Calculated properties

CsLiGeF6 [P312] by PET-MAD-S 1.6 (machine-learned potential) → minimum optical phonon frequency ω_min at the Γ point (imaginary modes negative) 53.12 cm⁻¹
RbKS5 [Cm] by LDA → V/N 26.3 A^3/atom
NbZn3Pt4 [I4/mmm] by HSE06 → bulk modulus B0 203 GPa
TiPt4Al3 [P4/mmm] by PET-OMat-S (machine-learned potential) → V/N 15.1 A^3/atom